Calculated properties

A Si atom (in C3H9Si; bonded to 3 C, and to Si of the surface) of reacted SiMe3(OH) (split into C3H9Si (on Si) and OH (on Si)) on clean Si(100)-p(2×2) surface with asymmetric dimers (adsorbed at a surface density of 0.85 × 10¹⁴ per cm²) was studied in r2SCAN ΔSCF on r2SCAN+rVV10 geometries (remark: its lab check passed, but had no case like this; other products may be lower), where its Si 2p3/2 BE (vs. E_vac of the adsorbate-free surface, one-point calibration to experiment) equals 104.83 eV, its Si 2p3/2 core-level shift with respect to the substrate line equals 0.58 eV, its ΔBE_initial(Si 2p3/2) vs. substrate peak equals -0.50 eV and its screening component of the substrate-referenced silicon 2p3/2 binding-energy shift equals 1.08 eV.